YCu2GeP (I4mm) / MACE-MPA-0 (machine-learned potential) / bulk modulus B 97 GPa